Simulation summary

Q: What does PBEsol give for rock-salt MgTe (+4.5% biaxial strain in the (111) plane)?
A: The energy difference ΔE with respect to the unstrained lattice is 29.72 meV/atom and the average in-plane normal stress (+ tensile, − compressive) is 3.825 GPa.

Task: estimate the PBEsol result for rhombohedral W2Nb5 in R-3m.
Answer: lowest zone-centre optic mode frequency (negative when imaginary) 127.9 1/cm

Task: estimate the SevenNet-l3i5+D3(BJ) (machine-learned potential) result for orthorhombic RbBa2TaO5 in Immm (+1.6% biaxial strain in the (010) plane, other dimensions held).
Answer: energy difference ΔE with respect to the unstrained lattice 6.274 meV/atom and average in-plane normal stress (+ tensile, − compressive) 3.337 GPa

Q: What does r2SCAN give for tetragonal CoPtSi4 in P4/mmm (at 12 GPa)?
A: The cell volume per atom is 13.3 Å³ per atom.